Calculated properties

With optB88-vdW//rev-vdW-DF2, we obtain for the reaction Ir(MeCp)(cod)* → Ir(cod)* + (MeCp)* on Ir(211) (cod: 1,5-cyclooctadiene) (remark: the same calculation in rev-vdW-DF2 missed its lab check; an adsorbate's ring lies on the surface, and has nearly left its metal) a forward activation barrier from the adsorbed reactant of 0.37 eV.